Computed values

- freestanding (011)-oriented monoclinic Hf0.5Zr0.5O2 (P21/c) thin film with a thickness of 8 cation layers, alternating planes of hafnium and zirconium, subjected to a biaxial strain of +3%, pristine surfaces: r2SCAN+rVV10 (remark: not checked against measurements) cation interlayer distance d_1,2, counted from the higher-vacuum-level face 1.159 Å, cation interlayer distance d_2,3, counted from the higher-vacuum-level face 2.291 Å, cation interlayer distance d_3,4, counted from the higher-vacuum-level face 1.401 Å, cation interlayer distance d_4,5, counted from the higher-vacuum-level face 2.180 Å, cation interlayer distance d_5,6, counted from the higher-vacuum-level face 1.402 Å, cation interlayer distance d_6,7, counted from the higher-vacuum-level face 2.304 Å
- a free-standing (010) film of 6 cation layers cut from monoclinic (P21/c) ZrO2, bare: r2SCAN+rVV10 (remark: not checked against measurements) interlayer spacing between cation layers 1 and 2 (numbered from the surface, averaged over both faces) 2.409 Å, interlayer spacing between cation layers 2 and 3 (numbered from the surface, averaged over both faces) 2.668 Å, interlayer spacing between cation layers 3 and 4 (numbered from the surface, averaged over both faces) 2.598 Å
- isolated TiO2(112) slab of 6 cation layers cleaved from bulk anatase (I41/amd), O → NH substitution, 1 per 29 Å² on each side: r2SCAN+rVV10 (remark: not checked against measurements) interlayer spacing between cation layers 1 and 2 (numbered from the surface, averaged over both faces) 2.280 Å, interlayer spacing between cation layers 2 and 3 (numbered from the surface, averaged over both faces) 2.319 Å, interlayer spacing between cation layers 3 and 4 (numbered from the surface, averaged over both faces) 2.316 Å
- unsupported 2-cation-layer HfO2 (110) slab cleaved from the tetragonal P42/nmc phase, 3.6 x 3.6 x 5.2 Å reference cell for hkl, uncovered surfaces, symmetry kept fixed: r2SCAN+rVV10 (remark: not checked against measurements; keeps its phase only while its symmetry is held) interlayer spacing between cation layers 1 and 2 (numbered from the surface, averaged over both faces) 2.608 Å
- unsupported (10-10) nanosheet of 6 cation layers taken from the wurtzite polymorph of ZnO (P6_3mc), 2 by 1 cell, each surface having taken up 2 HCl for every 34 Å²: r2SCAN+rVV10 (remark: not checked against measurements) interlayer spacing between cation layers 1 and 2 (numbered from the surface, averaged over both faces) 2.901 Å, interlayer spacing between cation layers 2 and 3 (numbered from the surface, averaged over both faces) 2.808 Å, interlayer spacing between cation layers 3 and 4 (numbered from the surface, averaged over both faces) 2.802 Å